r²SCAN+rVV10 predicts that MgInAlTe4 (No. 82) has a hole effective mass in the ab plane of 0.75 m0 and a hole effective mass along the c axis of 0.80 m0.

r²SCAN+rVV10 gives Ga2S3 (No. 12) a m_h* along b of 0.46 m0, a hole effective mass m_h* at 21° from [001] of 5.7 m0 and a hole effective mass m_h* at 8° to the [101] axis of 7.3 m0.

r²SCAN+rVV10 predicts that Ba3AsP2 (P-62m) has a hole effective mass in the ab plane of 1.7 m0 and a hole effective mass along the c axis of 1.2 m0.

r²SCAN+U predicts that SnVF4 (No. 65) has a m_h* along b of 2.9 m0 and a hole effective mass along the c axis of 3.4 m0.